Calculated properties

When a Br atom (bonded to Hf, and to Zr of the surface; accepting an H bond from O; one of 2 alike) of intact adsorbed HfBr4 on hydroxylated (-111) surface of monoclinic ZrO₂ with 4.5 bridging OH groups per nm² (coverage 0.75 × 10¹⁴ cm⁻²) is calculated with r2SCAN ΔSCF on r2SCAN+rVV10 geometries (remark: not checked against measurements; a bond of the surface opens), the Br 3d5/2 binding energy shift relative to Br bonded to Hf in gas-phase HfBr₄ is -2.46 eV, the initial-state contribution to the Br 3d5/2 core-level shift relative to Br bonded to Hf in gas-phase HfBr₄ is -1.26 eV and the final-state term of ΔBE(Br 3d5/2) vs. gas-phase HfBr₄ (reference Br bonded to Hf) is -1.20 eV.